Task: estimate the r²SCAN result for CuAuZn$_6$ (P$\bar{1}$) (remark: metallic, and in good metals electrons carry most of the heat).
Answer: ratio of bulk to shear moduli (K/G) 2.66, speed of sound (longitudinal) 4.10 km s⁻¹, shear wave velocity 2.05 km s⁻¹, v$_m$ 2.30 km s⁻¹, Debye temperature (Θ$_D$) 281 K and minimum lattice thermal conductivity 0.77 W/(m K)

Q: What does r²SCAN give for Ca$_2$Ag$_4$Zn$_3$Ga (P$\bar{4}$m2) (remark: metallic, and in good metals electrons carry most of the heat)?
A: The ratio of bulk to shear moduli (K/G) is 6.00, the speed of sound (longitudinal) is 3.53 km s⁻¹, the shear wave velocity is 1.30 km s⁻¹, the v$_m$ is 1.48 km s⁻¹, the Debye temperature (Θ$_D$) is 161 K and the minimum lattice thermal conductivity is 0.46 W/(m K).

Q: What does r²SCAN give for La$_2$RhAg (P2$_1$/m) (remark: metallic, and in good metals electrons carry most of the heat)?
A: The ratio of bulk to shear moduli (K/G) is 5.09, the speed of sound (longitudinal) is 2.93 km s⁻¹, the shear wave velocity is 1.15 km s⁻¹, the v$_m$ is 1.31 km s⁻¹, the Debye temperature (Θ$_D$) is 130 K and the minimum lattice thermal conductivity is 0.33 W/(m K).

Task: estimate the r²SCAN result for Ba$_2$InAl$_4$Ge$_3$ (P$\bar{4}$m2) (remark: metallic, and in good metals electrons carry most of the heat).
Answer: ratio of bulk to shear moduli (K/G) 2.33, speed of sound (longitudinal) 4.12 km s⁻¹, shear wave velocity 2.15 km s⁻¹, v$_m$ 2.41 km s⁻¹, Debye temperature (Θ$_D$) 248 K and minimum lattice thermal conductivity 0.56 W/(m K)

Q: What does r²SCAN give for Rb$_2$Al$_2$Sb$_2$O$_7$ (P$\bar{3}$m1)?
A: The ratio of bulk to shear moduli (K/G) is 1.94, the speed of sound (longitudinal) is 4.58 km s⁻¹, the shear wave velocity is 2.53 km s⁻¹, the v$_m$ is 2.82 km s⁻¹, the Debye temperature (Θ$_D$) is 320 K and the minimum lattice thermal conductivity is 0.78 W/(m K).

Task: estimate the r²SCAN result for CrMnRu$_2$ (Amm2) (remark: metallic, and in good metals electrons carry most of the heat).
Answer: ratio of bulk to shear moduli (K/G) 1.76, speed of sound (longitudinal) 5.76 km s⁻¹, shear wave velocity 3.27 km s⁻¹, v$_m$ 3.64 km s⁻¹, Debye temperature (Θ$_D$) 457 K and minimum lattice thermal conductivity 1.2 W/(m K)

Q: What does r²SCAN give for Cu13Ge3MoS16 (P-43n) (remark: metallic, and in good metals electrons carry most of the heat)?
A: The ratio of bulk to shear moduli (K/G) is 2.36, the speed of sound (longitudinal) is 5.31 km s⁻¹, the shear wave velocity is 2.77 km s⁻¹, the v$_m$ is 3.09 km s⁻¹, the Debye temperature (Θ$_D$) is 353 K and the minimum lattice thermal conductivity is 0.89 W/(m K).

Task: estimate the r2SCAN+rVV10 result for YInS$_2$ (R3m).
Answer: ratio of bulk to shear moduli (K/G) 2.06, speed of sound (longitudinal) 4.07 km s⁻¹, shear wave velocity 2.21 km s⁻¹, v$_m$ 2.47 km s⁻¹, Debye temperature (Θ$_D$) 250 K and minimum lattice thermal conductivity 0.55 W/(m K)

Q: What does r²SCAN give for YCuSnS3 (P21/m, No. 11)?
A: The ratio of bulk to shear moduli (K/G) is 1.91, the speed of sound (longitudinal) is 4.01 km s⁻¹, the shear wave velocity is 2.23 km s⁻¹, the v$_m$ is 2.48 km s⁻¹, the Debye temperature (Θ$_D$) is 263 K and the minimum lattice thermal conductivity is 0.60 W/(m K).

Task: estimate the r²SCAN result for Y$_3$CuSe$_2$ (C2/m) (remark: metallic, and in good metals electrons carry most of the heat).
Answer: ratio of bulk to shear moduli (K/G) 2.02, speed of sound (longitudinal) 4.62 km s⁻¹, shear wave velocity 2.52 km s⁻¹, v$_m$ 2.81 km s⁻¹, Debye temperature (Θ$_D$) 291 K and minimum lattice thermal conductivity 0.65 W/(m K)

Q: What does r²SCAN give for beta-copper tetraborate?
A: The ratio of bulk to shear moduli (K/G) is 1.56, the speed of sound (longitudinal) is 10.1 km s⁻¹, the shear wave velocity is 5.92 km s⁻¹, the v$_m$ is 6.56 km s⁻¹, the Debye temperature (Θ$_D$) is 1001 K and the minimum lattice thermal conductivity is 3.2 W/(m K).

Task: estimate the r2SCAN+rVV10 result for Rb$_3$AgSe$_2$ (R$\bar{3}$c).
Answer: ratio of bulk to shear moduli (K/G) 2.99, speed of sound (longitudinal) 2.65 km s⁻¹, shear wave velocity 1.27 km s⁻¹, v$_m$ 1.43 km s⁻¹, Debye temperature (Θ$_D$) 126 K and minimum lattice thermal conductivity 0.25 W/(m K)

Q: What does r²SCAN give for Tb$_5$NiPb$_3$ (P6$_3$/mcm) (remark: metallic, and in good metals electrons carry most of the heat)?
A: The ratio of bulk to shear moduli (K/G) is 1.80, the speed of sound (longitudinal) is 3.32 km s⁻¹, the shear wave velocity is 1.87 km s⁻¹, the v$_m$ is 2.08 km s⁻¹, the Debye temperature (Θ$_D$) is 207 K and the minimum lattice thermal conductivity is 0.44 W/(m K).

Task: estimate the r2SCAN+rVV10 result for Y$_5$SiTe$_4$ (I4/m) (remark: metallic, and in good metals electrons carry most of the heat).
Answer: ratio of bulk to shear moduli (K/G) 1.81, speed of sound (longitudinal) 4.44 km s⁻¹, shear wave velocity 2.50 km s⁻¹, v$_m$ 2.79 km s⁻¹, Debye temperature (Θ$_D$) 272 K and minimum lattice thermal conductivity 0.57 W/(m K)

Task: estimate the r2SCAN+U result for Sr$_2$YCu$_2$MnO$_7$ (Ima2).
Answer: ratio of bulk to shear moduli (K/G) 1.96, speed of sound (longitudinal) 6.22 km s⁻¹, shear wave velocity 3.43 km s⁻¹, v$_m$ 3.82 km s⁻¹, Debye temperature (Θ$_D$) 485 K and minimum lattice thermal conductivity 1.3 W/(m K)

Q: What does r²SCAN give for Sc$_2$AuZn$_2$ (I4mm) (remark: metallic, and in good metals electrons carry most of the heat)?
A: The ratio of bulk to shear moduli (K/G) is 1.96, the speed of sound (longitudinal) is 4.57 km s⁻¹, the shear wave velocity is 2.52 km s⁻¹, the v$_m$ is 2.80 km s⁻¹, the Debye temperature (Θ$_D$) is 320 K and the minimum lattice thermal conductivity is 0.78 W/(m K).

Task: estimate the r²SCAN result for Zr$_3$Rh$_2$PdZnAl$_2$ (Amm2) (remark: metallic, and in good metals electrons carry most of the heat).
Answer: ratio of bulk to shear moduli (K/G) 2.93, speed of sound (longitudinal) 5.41 km s⁻¹, shear wave velocity 2.62 km s⁻¹, v$_m$ 2.94 km s⁻¹, Debye temperature (Θ$_D$) 340 K and minimum lattice thermal conductivity 0.89 W/(m K)

Task: estimate the r²SCAN result for V$_2$MoGe (P4$_2$/mmc) (remark: metallic, and in good metals electrons carry most of the heat).
Answer: ratio of bulk to shear moduli (K/G) 1.87, speed of sound (longitudinal) 6.79 km s⁻¹, shear wave velocity 3.79 km s⁻¹, v$_m$ 4.22 km s⁻¹, Debye temperature (Θ$_D$) 523 K and minimum lattice thermal conductivity 1.4 W/(m K)

Q: What does r²SCAN give for Y2NiIrSi4 (Amm2) (remark: metallic, and in good metals electrons carry most of the heat)?
A: The ratio of bulk to shear moduli (K/G) is 2.39, the speed of sound (longitudinal) is 5.63 km s⁻¹, the shear wave velocity is 2.92 km s⁻¹, the v$_m$ is 3.27 km s⁻¹, the Debye temperature (Θ$_D$) is 378 K and the minimum lattice thermal conductivity is 0.96 W/(m K).

Task: estimate the r2SCAN+rVV10 result for RhAsS$_4$ (C2/m).
Answer: ratio of bulk to shear moduli (K/G) 1.48, speed of sound (longitudinal) 4.52 km s⁻¹, shear wave velocity 2.69 km s⁻¹, v$_m$ 2.98 km s⁻¹, Debye temperature (Θ$_D$) 331 K and minimum lattice thermal conductivity 0.77 W/(m K)

Q: What does r²SCAN give for Zr2MnNi9 (P4/mmm) (remark: metallic, and in good metals electrons carry most of the heat)?
A: The ratio of bulk to shear moduli (K/G) is 2.08, the speed of sound (longitudinal) is 5.91 km s⁻¹, the shear wave velocity is 3.20 km s⁻¹, the v$_m$ is 3.57 km s⁻¹, the Debye temperature (Θ$_D$) is 460 K and the minimum lattice thermal conductivity is 1.3 W/(m K).

Task: estimate the r²SCAN result for Er2FeC4 (Ibam) (remark: metallic, and in good metals electrons carry most of the heat).
Answer: ratio of bulk to shear moduli (K/G) 2.19, speed of sound (longitudinal) 5.56 km s⁻¹, shear wave velocity 2.96 km s⁻¹, v$_m$ 3.31 km s⁻¹, Debye temperature (Θ$_D$) 425 K and minimum lattice thermal conductivity 1.2 W/(m K)

Q: What does r²SCAN give for Sr$_3$Rh$_4$Pb$_{13}$ (Pm$\bar{3}$n) (remark: metallic, and in good metals electrons carry most of the heat)?
A: The ratio of bulk to shear moduli (K/G) is 2.43, the speed of sound (longitudinal) is 3.01 km s⁻¹, the shear wave velocity is 1.55 km s⁻¹, the v$_m$ is 1.74 km s⁻¹, the Debye temperature (Θ$_D$) is 174 K and the minimum lattice thermal conductivity is 0.38 W/(m K).

Task: estimate the r²SCAN result for NbAuGa$_2$ (P4/mmm) (remark: metallic, and in good metals electrons carry most of the heat).
Answer: ratio of bulk to shear moduli (K/G) 2.74, speed of sound (longitudinal) 4.54 km s⁻¹, shear wave velocity 2.25 km s⁻¹, v$_m$ 2.53 km s⁻¹, Debye temperature (Θ$_D$) 297 K and minimum lattice thermal conductivity 0.78 W/(m K)

Q: What does r2SCAN+U give for La$_2$MgCoO$_6$ (R$\bar{3}$)?
A: The ratio of bulk to shear moduli (K/G) is 2.35, the speed of sound (longitudinal) is 6.28 km s⁻¹, the shear wave velocity is 3.27 km s⁻¹, the v$_m$ is 3.66 km s⁻¹, the Debye temperature (Θ$_D$) is 483 K and the minimum lattice thermal conductivity is 1.4 W/(m K).

Q: What does r²SCAN give for CrV$_3$S$_6$ (P$\bar{1}$)?
A: The ratio of bulk to shear moduli (K/G) is 1.23, the speed of sound (longitudinal) is 6.09 km s⁻¹, the shear wave velocity is 3.80 km s⁻¹, the v$_m$ is 4.19 km s⁻¹, the Debye temperature (Θ$_D$) is 485 K and the minimum lattice thermal conductivity is 1.2 W/(m K).

Task: estimate the r2SCAN+rVV10 result for BaInBi$_2$ (P4/mmm) (remark: metallic, and in good metals electrons carry most of the heat).
Answer: ratio of bulk to shear moduli (K/G) 1.88, speed of sound (longitudinal) 2.81 km s⁻¹, shear wave velocity 1.57 km s⁻¹, v$_m$ 1.74 km s⁻¹, Debye temperature (Θ$_D$) 163 K and minimum lattice thermal conductivity 0.32 W/(m K)

Task: estimate the r²SCAN result for Ti5Co3 (P4/mmm) (remark: metallic, and in good metals electrons carry most of the heat).
Answer: ratio of bulk to shear moduli (K/G) 1.78, speed of sound (longitudinal) 6.40 km s⁻¹, shear wave velocity 3.63 km s⁻¹, v$_m$ 4.03 km s⁻¹, Debye temperature (Θ$_D$) 496 K and minimum lattice thermal conductivity 1.3 W/(m K)

Task: estimate the r²SCAN result for Cu$_4$TiTe$_4$ (I$\bar{4}$2m).
Answer: ratio of bulk to shear moduli (K/G) 2.00, speed of sound (longitudinal) 3.88 km s⁻¹, shear wave velocity 2.13 km s⁻¹, v$_m$ 2.37 km s⁻¹, Debye temperature (Θ$_D$) 245 K and minimum lattice thermal conductivity 0.55 W/(m K)

Task: estimate the r2SCAN+U result for FeGeMoO$_6$ (P4$_2$nm).
Answer: ratio of bulk to shear moduli (K/G) 2.00, speed of sound (longitudinal) 8.36 km s⁻¹, shear wave velocity 4.58 km s⁻¹, v$_m$ 5.10 km s⁻¹, Debye temperature (Θ$_D$) 698 K and minimum lattice thermal conductivity 2.1 W/(m K)

Q: What does r2SCAN+U give for perovskite CrPuO$_3$?
A: The ratio of bulk to shear moduli (K/G) is 2.02, the speed of sound (longitudinal) is 5.71 km s⁻¹, the shear wave velocity is 3.12 km s⁻¹, the v$_m$ is 3.48 km s⁻¹, the Debye temperature (Θ$_D$) is 459 K and the minimum lattice thermal conductivity is 1.3 W/(m K).

Task: estimate the r²SCAN result for Ta$_8$Zn (I4/mmm) (remark: metallic, and in good metals electrons carry most of the heat).
Answer: ratio of bulk to shear moduli (K/G) 3.52, speed of sound (longitudinal) 4.09 km s⁻¹, shear wave velocity 1.86 km s⁻¹, v$_m$ 2.09 km s⁻¹, Debye temperature (Θ$_D$) 239 K and minimum lattice thermal conductivity 0.64 W/(m K)